Computed values

gas-phase dissociation AlH2(OiPr)⁺ → AlH(OiPr) + H⁺ by ωB97M-V//ωB97X-D3(BJ) (remark: not checked against measurements) → 0 K dissociation energy 7.66 eV
gas-phase dissociation SiCpCl2⁻ → SiCpCl + Cl⁻ by ωB97M-V//ωB97X-D3(BJ) (remark: not checked against measurements) → 0 K dissociation energy 1.58 eV
dissociation of gaseous AlBr2I⁺ into AlBrI and Br⁺ by ωB97M-V//ωB97X-D3(BJ) (remark: not checked against measurements) → 0 K dissociation energy 6.04 eV
gas-phase fragmentation of the NbF4Cl⁻ anion to F⁻ and neutral NbF3Cl by ωB97M-V//ωB97X-D3(BJ) (remark: not checked against measurements) → 0 K dissociation energy 4.17 eV